crystal  symmetry  case  method  remark  result
aluminum oxide Al$_{2}$O$_{3}$  No. 167  corundum-type, [10$\bar{1}$0] tensile loading, remaining stresses kept at zero  r²SCAN  -  smallest Christoffel matrix eigenvalue ρv² over all directions at 10% tensile strain 33.8 GPa
gas-phase reaction BCl3 + H2S → BCl2(SH) + HCl  -  -  ωB97M-V//PBE0-D3(BJ)  not checked against measurements; the barrier from the reactants' complex may be much higher  enthalpy of activation, ΔH‡, at T = 298 K for a single step, with separated reactants as the zero of enthalpy 88.9 kJ mol⁻¹; Gibbs free energy of activation at 298 K and 1 bar (one step, relative to separated reactants) 131 kJ mol⁻¹; Gibbs free energy of activation at 500 K and 1 bar (one step, relative to separated reactants) 159 kJ mol⁻¹; Gibbs free energy of activation at 700 K and 1 bar (one step, relative to separated reactants) 187 kJ mol⁻¹
diffusion of the Ti self-interstitial along the coincidence interface of C54 TiSi2(001) with bcc Ta(110)  -  matched at 6:15 surface cells, rotated by 10.7°, Ta strained by 1.6% and 0.2%, with a the shortest axis and c the longest  RPBE  the same calculation in r2SCAN missed its lab check; an idealized interface; a path might leave an antisite behind  lowest-direction migration energy relative to bulk 1.44 eV; migration barrier in the easiest direction minus the bulk's, plus the segregation energy -1.59 eV
CH3C(CH)CH adsorbed on Al/Ir-terminated IrAl(110)  -  -  rev-vdW-DF2  this method missed its lab check  formation energy relative to CH$_{4}$(g) and H$_{2}$(g) 3.53 eV
amorphous Si2N2O with 1.7 NH2, 3.4 OH and 3.4 NH per nm²  -  etch step (*NH)(*O)SiF2 + H2O(g) → (*NH)SiF2(OH) + *OH (H2O breaking the Si-O back bond; once the site has reacted with 1 HF), at the Si that starts bonded to F at 1.58, F at 1.60, O at 1.62 and N at 1.68 Å, whose 1.62 Å bond breaks, 1.18 nm² cell  rev-vdW-DF2//r2SCAN+rVV10  r2SCAN+rVV10 missed its lab check on barriers; a higher saddle may lie on the way; its edge-sharing tetrahedra may be unusually reactive; one patch of a glass that a learned potential made; one site of one small amorphous model; the surface is metastable, as it has a lower form  forward barrier from the adsorbed state 1.52 eV; saddle-point energy relative to the separated-reactant asymptote 1.05 eV; reverse barrier 0.97 eV
parallel-stacked bilayer MoS$_{2}$ along the AbA BcB → AbA CaC sliding path  -  biaxial strain ε = -4%, site order: bottom to top, uppercase = anion  DFT-LDA  not checked against measurements  monolayer 2D elastic constant C11 195.9 N/m; monolayer 2D elastic constant C12 40.7 N/m
the reaction N2H4* → NH2NH* + H* on Ru(0001) precovered with 9.8 NH per nm²  -  1.02 nm² cell  rev-vdW-DF2  not checked against measurements; the layer rearranges into a higher form than its reference, and a lower one may exist  ΔE of reaction with adsorbates at infinite separation 0.44 eV
interstitial H in non-crystalline In-Ga oxide of metal ratio In:Ga = 1:5  -  sample average  HISS  a learned potential made the glass; the activation energy is too high, to judge by measurements  percolation barrier for migration, referenced to the deepest site, charge +1 1.54 eV
the aqueous equilibrium [Ti(C6H4O2)(OH)2(H2O)2] + C6H6O2 ⇌ [Ti(C6H4O2)2(H2O)2] + 2 H2O  -  ligand, in any protonation state: catecholate  r2SCAN-D4/SMD//B3LYP-D4 with 12 explicit outer waters  not checked against measurements, and ωB97M-V/SMD's mean absolute error on binding constants is 1.8 log units  base-10 logarithm of the equilibrium constant at 25 °C 6.9
α-cristobalite SiO$_{2}$(101) slab with single (Q3) silanols at a coverage of 4.9 nm⁻²  -  N atom (in C6H18HfN3; bonded to 2 C and Hf; one of 2 alike) of the adsorbed product of the step O-Hf(NEtMe)3* + NH3 → O-Hf(NH2)(NEtMe)2* + HNEtMe (earlier: Hf(NEtMe)4 binds at O-H and loses NEtMe as HNEtMe), at a coverage of 0.61/nm²  r2SCAN+rVV10  the product may have lower forms  d$_{min}$(N–C) 1.45 Å; N-C bond length (max) 1.46 Å; internuclear distance of the nitrogen-hafnium bond 2.01 Å; z coordinate relative to the highest non-hydrogen atom of the slab without adsorbate 2.6 Å
gaseous TiCp⁺  -  triplet, cation of: (cyclopentadienyl)titanium  ωB97X-D3(BJ)  -  shortest Ti–C bond length (central atom to ligand) 2.259 Å; maximum centre-to-ligand Ti–C distance 2.321 Å
clean Ir(111) surface  -  surface Ir atom (bonded to H and 9 Ir, and to Al of the adsorbate; 0.1 Å above the adsorbate-free surface's top heavy atom; one of 3 alike) beside reacted AlH3(NMe3) (split into C3H9AlN (on Ir) and 3 × H (on Ir)), at a coverage of 0.98/nm²  r2SCAN on r2SCAN+rVV10 geometries  other products may be lower  ground-state Bader charge of Ir -0.36 e; net Bader charge of the core-ionized iridium atom, core-hole charge included -0.47 e
HCl* + O* → OH* + Cl* on the silicon-terminated (110) surface of Mo$_{5}$Si$_{3}$  -  -  optB88-vdW//rev-vdW-DF2  not checked against measurements  ΔE of reaction with adsorbates at infinite separation -1.19 eV
hydroxylated ($\bar{1}$11) surface of monoclinic ZrO$_{2}$, with 4.5 bridging OH groups per nm²  -  reaction O-H* + hexyne → O-(hexyne·H)* (hexyne = 3-hexyne), 1.33 nm² slab cell, gas phase at 10 Pa  transition-state theory on ωB97M-V//r2SCAN+rVV10  r2SCAN+rVV10 missed its lab check on sticking probabilities; a lower path may exist  activation energy of the reaction from the adsorbed state, from the local Arrhenius slope at 250 °C 1.26 eV; decadic logarithm of the rate coefficient in s⁻¹ for reaction out of the adsorbed state at 250 °C -0.2; log10 of the reverse rate constant in s⁻¹ at 250 °C 0.0; log₁₀ of the forward reaction rate per surface site (s⁻¹) at 250 °C, back reaction ignored -5.5
InGaZnO$_{4}$ quenched into the amorphous state at 270 K ps⁻¹  -  Zn atom (bonded to 4 O; 3.47 Å from the defect) at an O vacancy holding one H (charge -1; as H on metal; the missing O was bonded to 2 In and 1 Zn; nearest metals In at 1.9 Å, In at 2.0 Å, In at 2.6 Å, Ga at 3.2 Å and Ga at 3.3 Å)  r²SCAN  such values missed their lab check; a learned potential made the glass; metals trap two of the electrons, and in HSE06 such forms are almost never as stable as charge +1; includes a lasting rearrangement of the glass  C_Q(⁶⁷Zn) 25.2 MHz; quadrupole asymmetry parameter η 0.31
gaseous SnMe2(NMe2)⁺  -  singlet, cation of: (dimethylamido)dimethyltin  ωB97X-D3(BJ)  -  Hirshfeld charge of the tin atom 0.80 e; Hirshfeld charge q(CH3) of each methyl ligand 0.06 e; sum of Hirshfeld atomic charges in the dimethylamido ligand 0.09 e
gas-phase reaction Al(N(CH3)2)2I → Al(N(CH3)2)2 + I  -  -  PBE0-D3(BJ)  not checked against measurements  Δ$_{r}$H(298 K) 352.0 kJ mol⁻¹; Δ$_{r}$S(298 K, 1 bar) 135 J/(mol K)
substitutional W on the Pt site in freestanding 1T-PtSe$_{2}$ monolayer  -  -  HSE  -  most stable charge state for E$_{F}$ at midgap 0.00 e; most positive stable charge state 1 e; minimum stable defect charge q$_{min}$ -1 e
amorphous Ga-Zn oxide (Ga:Zn = 1:2)  -  Ga atom (neighbours O at 1.87, 1.88, 2.08 and 2.09 Å; nearest metal Zn at 2.85 Å; 1.94 Å from the defect) with the most spin in its sphere at an O vacancy (charge +1; the missing O was bonded to 1 Ga and 3 Zn; nearest metals Ga at 1.9 Å, Zn at 2.2 Å, Zn at 2.3 Å, Zn at 2.5 Å and Zn at 3.5 Å)  r²SCAN  a learned potential made the glass; it may ionize in a larger cell; this form is never the stable one in HSE06  s-orbital spin population in the atom's PAW sphere 0.129 electrons; p spin population ρ$_{p}$ inside the atom's PAW sphere 0.088 electrons; d spin density integrated over the atom's PAW sphere 0.002 electrons
amorphous In-Ga-Zn-O (In:Ga:Zn = 4:2:3)  -  Ga atom (bonded to 5 O at 1.86 to 2.07 Å), quenched structure 2, no defects  HSE06 on r2SCAN geometries  such values missed their lab check; a learned potential made the glass  ⁷¹Ga C_Q -11.3 MHz
the gas-phase ligand exchange AlH(CH3)2 + SiH2Cl2 → AlH(CH3)Cl + SiH2ClCH3  -  -  transition-state theory with Eckart tunneling on r2SCAN-D4//ωB97X-D3(BJ)  not checked against measurements  log10 k at 100 °C (high-pressure limit, k in cm³ molecule⁻¹ s⁻¹) -23.9; log10 k at 200 °C (high-pressure limit, k in cm³ molecule⁻¹ s⁻¹) -22.1; log10 k at 300 °C (high-pressure limit, k in cm³ molecule⁻¹ s⁻¹) -20.8; log10 k at 400 °C (high-pressure limit, k in cm³ molecule⁻¹ s⁻¹) -19.9
gas-phase ion-pair formation e⁻ + MnMe(CO)2 → Mn(CO)2⁺ + CH3⁻ + e⁻  -  -  CCSD(T)//ωB97X-D3(BJ)  not checked against measurements  thermochemical threshold at 0 K 8.71 eV
H/O/TiN(111) with a full O layer on the next-layer N sites and an H:O ratio of 1:3, H sitting on O  -  butylphosphonic acid adsorbed, supercell area of 0.93 nm²  transition-state theory on r2SCAN+rVV10  not checked against measurements  activation energy for molecular desorption from the Arrhenius equation at 250 °C 1.61 eV; log₁₀ of the Arrhenius prefactor for desorption of the intact molecule, in s⁻¹, at 250 °C 19.8; log10 of the rate coefficient for molecular desorption in s⁻¹ at 150 °C 0.6; log10 of the rate coefficient for molecular desorption in s⁻¹ at 250 °C 4.3; log10 of the rate coefficient for molecular desorption in s⁻¹ at 350 °C 6.8; log10 of the rate coefficient for molecular desorption in s⁻¹ at 450 °C 8.5
gaseous SnCl2(NMe2)  -  name: dichloro(dimethylamido)tin  ωB97X-D3(BJ)  -  zero-point energy 2.242 eV